We ran HSEsol on NiAs-type MgTe(10-10) (space group P6_3/mmc, hexagonal) (7.3 Å thick film) and found that its electron affinity is 3.98 eV.

When a neutral F vacancy (site 3 of 3) in MgMn3F8 (space group Immm) (24-atom cell) is calculated with PBE, the average outward movement of the atoms coordinating the defect site is -0.027 angstrom and the maximum change in position of a host atom is 0.179 angstrom.

We ran PBE+rVV10L on a freestanding sheet of SeTeTi (space group P3m1, trigonal) (3-layer) and found that its DOS within ~0.2 eV of EF is 0.426 states/eV per atom.

When HfTi3(100) (space group Imm2, orthorhombic) (6.0 Å thick film) is calculated with PBEsol (remark: doubtful), the DOS within ~0.2 eV of EF is 1.272 states/eV per atom.